Calculated properties

compound, symmetry, theory, remark, magnetic moment [μB/atom]
BaMg2S3, Immm, r2SCAN+rVV10, -, 0.00
ordered Cd0.5Zn0.5O, I-42d, DFT (r2SCAN), -, 0.00
KGdCO3F2, Fddd, DFT (r2SCAN), the magnetic order is undecided, 0.88
Ti3Pb4TeO13, R3m, r2SCAN+U, -, 0.00
Cu2TeCl2, P-1, r2SCAN+rVV10, -, 0.00
Hg3CdTe4, P-43m, r2SCAN+rVV10, -, 0.00
In2Ca3O6, Pmc21, hybrid DFT (HSE06), -, 0.00
Mg7GeSb8F40, P1, DFT (r2SCAN), -, 0.00
YbY15Pt16P16, Fmm2, DFT (r2SCAN), the magnetic order is undecided, 0.00
BiPd2Se, P-6m2, r2SCAN+rVV10, -, 0.00
Sc31ZrAg32, Im-3m, DFT (r2SCAN), the magnetic order is undecided, 0.00
K2NiF4-type ZrSr2O4, -, DFT (r2SCAN), -, 0.00